Compound, Symmetry, Method, Maximum polar-mode LO frequency ω_LO [cm-1]
Sr2PbO4 (strontium orthoplumbate), Pbam, r2SCAN, 557